First-principles data

We ran LDA on r2SCAN+rVV10 geometries on a shorted capacitor of polar (Pca21) Hf0.5Zr0.5O2 (001) between Nb(001) electrodes (8 cation planes thick, ordered alloy, bcc Nb strained to fit the film, abrupt single-domain model, polarization counted from cubic fluorite) (remark: the same calculation in r2SCAN+rVV10 missed its lab check; includes any change in the interface's bonding) and found that its Φn(P away from electrode) − Φn(P toward electrode) is 0.26 eV. We ran PBEsol on r2SCAN+rVV10 geometries on a shorted capacitor of polar (Pca21) Hf0.5Zr0.5O2 (001) between O-ended IrO2(100) electrodes (10 cation planes thick, ordered alloy, rutile IrO2 strained to fit the film, abrupt single-domain model, polarization counted from cubic fluorite) (remark: the same calculation in r2SCAN+rVV10 missed its lab check; includes any change in the interface's bonding) and found that its Φn(P away from electrode) − Φn(P toward electrode) is 1.89 eV. We ran PBEsol with a finer k-mesh on r2SCAN+rVV10 geometries on a shorted capacitor of polar (Pca21) Hf0.5Zr0.5O2 (111) between Ir(111) electrodes (6 cation planes thick, ordered alloy, fcc Ir strained to fit the film, abrupt single-domain model, polarization counted from cubic fluorite, with 1/2 F added for each outermost cation at its top interface, at the bottom electrode) (remark: the same calculation in r2SCAN+rVV10 missed its lab check; includes any change in the interface's bonding) and found that its Φn(P away from electrode) − Φn(P toward electrode) is -0.10 eV. When a short-circuited TiN(111)/Al0.67Sc0.33N(0001)/TiN(111) capacitor with a wurtzite film and Ti-terminated electrodes (8 cation planes thick, ordered alloy with zigzag chains of the rarer cation, rock-salt TiN strained to fit the film, single domain, with Si in place of all the outermost cations at its top interface, at the top electrode) is calculated with LDA on r2SCAN+rVV10 geometries (remark: the same calculation in r2SCAN+rVV10 missed its lab check; the electrode is strained by up to 5.6%; an interface reacted; carriers spilled into the film in r2SCAN+rVV10, so barriers and fields reflect a pinned band edge, not the interface; includes any change in the interface's bonding), the Φn(P away from electrode) − Φn(P toward electrode) is -2.02 eV.